Rb2NbO3F (Cm) was studied in DFT (r2SCAN), where its energy relative to competing phases equals -14 meV/atom.
Ag2Cd5In4Se12 (P21) was studied in r2SCAN+rVV10, where its formation energy from the elements equals -0.64 eV per atom.
CaAg5P (I4/mmm) was studied in DFT (r2SCAN), where its average volume per atom equals 18.7 Å^3/atom.
LiMoIr8 (P4/m) was studied in DFT (r2SCAN), where its average volume per atom equals 14.1 Å^3/atom.
Within DFT (r2SCAN), CeRuSn (C2/m) is found to have an average volume per atom of 22.9 Å^3/atom.
Within DFT (r2SCAN), HfTa15O35 (P1) is found to have a net magnetic moment μ of 0.00 μB/atom.
Li2Cd2In (R-3m) was studied in DFT (r2SCAN), where its average volume per atom equals 19.6 Å^3/atom.
TlBa2PbO6 (Fm-3m) (wavelength: 633, thickness: 200) was studied in PBEsol, from the optical spectrum, where its plasma frequency of the Drude term equals 2.92 eV.